Q: What does r2SCAN meta-GGA give for monoclinic AlGaCu2Se2S2 [C2, no. 5]?
A: The formation energy from the elements is -0.7 eV/atom.

Q: What does r2SCAN meta-GGA give for SrF2 [P-62m]?
A: The one-dimensional r.m.s. amplitude of vibration of strontium atoms at 298 K is 0.087 Å and the one-dimensional r.m.s. amplitude of vibration of fluorine atoms at 298 K is 0.106 Å.

Task: estimate the r2SCAN meta-GGA result for CaSn(BO3)2 [R-3].
Answer: static dielectric constant κ 9

Q: What does r2SCAN meta-GGA give for orthorhombic CrAlMgS4 [Imma, no. 74] (remark: without LO-TO splitting)?
A: The ω_max(Γ) is 407 cm⁻¹.

Q: What does r2SCAN + spin-orbit coupling give for n-type carriers in triclinic Sr2Sn(Se4)(OH)6·6H2O [P-1, no. 2] (remark: The undoped crystal's own electrons and holes change the coefficient by 10 μV/K or more up to 10¹⁹ per cm³ at 900 K, and the second set's often at heavier doping and lower temperature too. Those values hang on the gap, and on giving electrons and holes the same relaxation time. r2SCAN usually makes a gap too narrow. HSE06 gives these bands a gap of 1.45 eV)?
A: The thermopower at 900 K for a doping level of 1e+18 cm⁻³ is -430 μV/K, the thermopower at 900 K for a doping level of 1e+19 cm⁻³ is -415 μV/K, the thermopower at 900 K for a doping level of 1e+20 cm⁻³ is -229 μV/K and the thermopower at 900 K for a doping level of 1e+21 cm⁻³ is -48 μV/K.

Q: What does HSE06 + spin-orbit coupling give for n-type carriers in wurtzite BeS?
A: The maximum PF/τ at 300 K with a Seebeck coefficient of at least 100 μV/K in magnitude is 5.6 ×10¹⁰ W/(m K² s).

Task: estimate the r2SCAN + spin-orbit coupling result for holes in the valence band of monoclinic TaAs2 [C2/m, no. 12] (remark: The undoped crystal's own electrons and holes change the coefficient by 10 μV/K or more up to 10²⁰ per cm³ at 300 K, up to 10²⁰ at 600 K and up to 10²¹ at 900 K, and the second set's often at heavier doping and lower temperature too. Those values, of which some even have their sign reversed, hang on the overlap, and on giving electrons and holes the same relaxation time. r2SCAN can close a real gap. HSE06 gives these bands no gap).
Answer: thermopower at 600 K for a doping level of 1e+18 cm⁻³ -15 μV/K, thermopower at 600 K for a doping level of 1e+19 cm⁻³ -13 μV/K, thermopower at 600 K for a doping level of 1e+20 cm⁻³ 7 μV/K and thermopower at 600 K for a doping level of 1e+21 cm⁻³ 56 μV/K

Task: estimate the r2SCAN meta-GGA result for orthorhombic NbSrO2N [Ima2, no. 46].
Answer: average electronic dielectric constant 8.19